With PBEsol, we obtain for a neutral Ti vacancy defect in SnMn₄Ti [No. 216] (24-atom simulation cell) an average DOS within approximately ±0.4 eV of the Fermi level of 1.320 states/eV per atom, a spin polarization near E_F of 27.04 %, a cell spin magnetic moment of 9.244 μ_B and a largest on-site spin moment of 0.763 μ_B.
Calculations on a Fe atom occupying a Si lattice site (9-fold site) in Pt₂Si (diplatinum silicide) [No. 157] (1 of 9 replaced) with HSE06 yield an average DOS within approximately ±0.4 eV of the Fermi level of 0.197 states/eV per atom, a spin polarization near E_F of 6.29 %, a cell spin magnetic moment of 4.555 μ_B and a largest on-site spin moment of 3.787 μ_B.
Calculations on Ni2CuIn [I-4m2] with PBEsol yield a calculated E_gap of 0.00 eV.
With r2SCAN+D3(BJ), we obtain for a Zr atom occupying a Nb lattice site (site 2 of 2) in Nb₂TiPtS₈ [No. 156] (1 of 8 replaced) a lattice parameter along the a axis of 3.442 angstrom, a lattice parameter c of 22.73 angstrom, an average nearest-neighbor distance at the 6-coordinate dopant site of 2.537 angstrom and a relative change in volume per atom of 0.808 %.